DFT results

r²SCAN run on K2LiSb (space group No. 63) finished: lowest optical phonon at the zone centre (negative if imaginary) = 62.03 cm⁻¹
TASK run on zinc-blende CdS (space group F-43m), +1.5% shear strain between [110] and [001] finished: electron effective mass = 0.21 electron masses; vs lab value: unstrained CdS (phase not stated): electron mass = 0.21 m_e (averaged effective mass)
MACE-MPA-0 (machine-learned potential) run on TaMoCo3Al3 (space group No. 25) finished: volume = 13.5 Å³ per atom
PET-OMAD-S (machine-learned potential) run on In4SnSe8 (space group No. 160) finished: volume = 26.7 Å³ per atom